First-principles data

Ir single adatom on one-layer WS2, 3% biaxial stretch was studied in r²SCAN+rVV10, where its nearest-neighbor S distance at the lowest-energy site equals 2.24 Å, its h_ad at the global-minimum site (zero at the clean surface's outermost atom) equals 1.10 Å, its Bader charge at the most stable site equals 0.15 e and its size of the adatom's Hirshfeld spin moment at its lowest-energy binding site equals 0.64 Bohr magnetons.